First-principles data

We ran r2SCAN on HSE06 geometries on the In–Lu complex (In_Hf–Lu_Hf) in monoclinic hafnium oxide (P2₁/c) (charge -1, spin 1/2, about C1 symmetry, nucleus: O with 1 Hf at 2.10 Å, 1 Lu at 2.23 Å and 1 In at 2.28 Å, with the most spin) (remark: this charge is never the stable one; in a test radical the isotropic part was over 25% off the all-electron value) and found that its a_iso(¹⁷O) is -82.9 MHz and its ¹⁷O dipolar hyperfine coupling T (A∥ = a_iso + 2T) is -107 MHz.

When Tc on Al's site in α-Al2O3 (R-3c) (charge +2, spin 1, about C1 symmetry, nucleus: O with 3 Al at 1.91 to 2.07 Å and 1 Tc at 1.99 Å, 1.99 Å from the atom with the most spin) is calculated with DFT-HSE06, the a_iso(¹⁷O) is -1.51 MHz, the ¹⁷O dipolar hyperfine coupling T (A∥ = a_iso + 2T) is -3.45 MHz, the electric quadrupole interaction constant eQV_zz/h of O-17 is 3.30 MHz, the η is 0.47, the net unpaired spin inside the atomic Voronoi polyhedron is 0.038 electrons and the p contribution to the site's PAW-sphere spin magnetisation is 0.018 electrons.

We ran DD-PBE0 on HSE06 geometries on the F–La complex (F_O–La_Zr) in m-zirconia (charge +1, spin 1/2, on the O site with 3 Zr at a mean 2.09 Å, about C1 symmetry, nucleus: O with 1 O at 2.10 Å and 4 Zr at 2.22 to 2.47 Å, 2.1 Å from the atom with the most spin) (remark: a lower, rearranged state exists) and found that its a_iso(¹⁷O) is -67.6 MHz, its ¹⁷O dipolar hyperfine coupling T (A∥ = a_iso + 2T) is -73.3 MHz, its electric quadrupole interaction constant eQV_zz/h of O-17 is -7.17 MHz and its net unpaired spin inside the atomic Voronoi polyhedron is 0.455 electrons.